Computed values

We ran PBEsol on a neutral Ir-on-W antisite in W2Ir9Pd in P4/mmm (48-atom cell) and found that its density of states within about 0.4 eV of the Fermi level is 0.729 states/eV per atom. When orthorhombic WAlO4 in Cmmm, no. 65 is calculated with N12 (remark: doubtful: the cell's symmetry or starting geometry may have kept it from a lower structure), the density of states within about 0.4 eV of the Fermi level is 0.203 states/eV per atom.